MgCdSSe (space group R3m, #160) by vdW-DF-cx (remark: doubtful: it includes the strain energy of another functional's geometry) => formation energy per atom -0.98 eV/atom
ScNi4Zn (space group F-43m, #216) by LDA (remark: doubtful: it includes the strain energy of another functional's geometry) => formation energy per atom -0.44 eV/atom